{"formula": "K2SrBe2H8", "sg": "R-3m, No. 166", "xc": "r²SCAN+rVV10", "formation energy [eV/atom]": -0.44}
{"formula": "half-Heusler YNiSb", "xc": "DFT (r2SCAN)", "formation energy [eV/atom]": -0.99}
{"formula": "SrCuTeF", "sg": "P4/nmm, No. 129", "xc": "DFT (r2SCAN)", "formation energy [eV/atom]": -2.12}
{"formula": "Li6MgTiN4", "sg": "P-43m", "xc": "DFT (r2SCAN)", "formation energy [eV/atom]": -0.88}
{"formula": "cubic perovskite KCaH3", "xc": "DFT (r2SCAN)", "formation energy [eV/atom]": -0.48}
{"formula": "YRh2Zn3", "sg": "Imma, No. 74", "case": "nonmagnetic calculation", "xc": "DFT (r2SCAN)", "formation energy [eV/atom]": -0.58}
{"formula": "AgTi2(AsO4)3", "sg": "R-3c, No. 167", "xc": "DFT (r2SCAN)", "formation energy [eV/atom]": -1.90}
{"formula": "VO(OH)", "sg": "Pmn21", "xc": "r²SCAN+D4", "formation energy [eV/atom]": -2.09}
{"formula": "AlP3", "sg": "Im-3, No. 204", "xc": "DFT (r2SCAN)", "formation energy [eV/atom]": -0.23}
{"formula": "TaTc2Ge", "sg": "Fm-3m", "xc": "DFT (r2SCAN)", "formation energy [eV/atom]": -0.36}
{"formula": "Ta3Al", "sg": "Pm-3n, No. 223", "xc": "DFT (r2SCAN)", "formation energy [eV/atom]": -0.15, "observed": "Ta3Al (phase not stated): formation enthalpy -37.2 kJ/mol (298 K, Knudsen effusion mass spectrometry)"}
{"formula": "LiGe", "sg": "R-3m, No. 166", "xc": "DFT (r2SCAN)", "formation energy [eV/atom]": -0.22}
{"formula": "CaSn2(BO3)2", "sg": "P-3, No. 147", "xc": "DFT (r2SCAN)", "formation energy [eV/atom]": -2.37}
{"formula": "BaNi2Ge2", "sg": "Pnma, No. 62", "xc": "DFT (r2SCAN)", "formation energy [eV/atom]": -0.53}
{"formula": "LiCu2O3", "sg": "Pmmn", "xc": "DFT (r2SCAN)", "formation energy [eV/atom]": -1.08}
{"formula": "ThTe4", "sg": "P4/mcc, No. 124", "xc": "rev-vdW-DF2", "formation energy [eV/atom]": -0.67}